Calculations on the (110) face of rock-salt TiN (Fm-3m) (7.4 Å film) with GGA-PBEsol yield a density of states within about 0.2 eV of the Fermi energy of 0.493 states/eV per atom.
Calculations on Cd substituting for Al in NbWAlC (P63mc) (1 in 8) with r²SCAN yield an a-axis lattice constant of 3.066 Å, a lattice parameter c of 13.76 Å, a ⟨dNN⟩ (dopant site, 12-fold coordination) of 2.979 Å and a relative change in volume per atom of 1.395 %.
Calculations on the (100) face of orthorhombic Ni4GeSi (Pmn21) (7.5 Å film) with GGA-PBEsol yield a calculated band gap of 0.00 eV.
Calculations on the (001) surface of BaPtAs (P213) (13.4 Å film) with GGA-PBEsol yield a mean NN distance of 2.690 Å, an extent of the slab's atomic coordinates along the surface normal of 12.60 Å and a smallest interatomic separation of 2.385 Å.
With optB86b-vdW, we obtain for Al substituting for Si in Cr3Si (Pm-3n) (1 in 8) (remark: doubtful: it includes the strain energy of another functional's geometry) a substitution energy of 1.06 eV.
Calculations on Te substituting for Br in KBr (Pm-3m) (1 in 16) with MACE-MPA-0+D3(BJ) (machine-learned potential) yield a substitution energy of 3.52 eV.
Calculations on Ca2CrWO8 (I-4m2) with GGA-PBE yield an orientationally averaged electronic relative permittivity εr,∞ of 3.354.
Calculations on a neutral germanium vacancy (V_Ge) in tetragonal WMoGeSi3 (P4mm) (24-atom cell) with GGA-PBEsol yield a density of states within about 0.4 eV of the Fermi energy of 0.366 states/eV per atom.
Calculations on the (100) face of tetragonal Sr2ZrTiO6 (I4/m) (5.7 Å film) with GGA-PBE yield a CBM depth below vacuum of 1.84 eV.
Calculations on a neutral bismuth vacancy (V_Bi) (site 3 of 3) in nevskite (BiSe) (P-3m1) (36-atom cell, Se-rich) with PBEsol+D3(BJ) (remark: doubtful: it includes the strain energy of another functional's geometry) yield a defect formation energy of 2.18 eV.
Calculations on the (010) face of monoclinic Ag2CuAl (Cm) (8.9 Å film) with r²SCAN yield a surface energy per unit area of 1.30 J m-2.
With GGA-PBEsol, we obtain for the (110) face of monoclinic Li2ScAg2 (C2/m) (6.9 Å film) a work function Φ of 2.88 eV.